Calculated properties

single Na atom on freestanding 1H-WSe$_2$ monolayer with one Se vacancy in the top Se layer, at the transition state for passing through | r2SCAN+rVV10 | distortion energy of the sheet: 5.42 eV
a-In–Ga–Zn–O with cation ratio In:Ga:Zn = 1:3:2, Ga atom (bonded to 4 O; 3.62 Å from the defect) at an O vacancy (charge +2; the missing O was bonded to 1 Ga and 2 Zn; nearest metals Zn at 2.4 Å, Zn at 2.6 Å, Ga at 2.8 Å, Ga at 3.4 Å and Ga at 3.4 Å) | HSE06 on r2SCAN geometries (remark: such values missed their lab check; a learned potential made the glass) | C_Q(⁷¹Ga): -16.0 MHz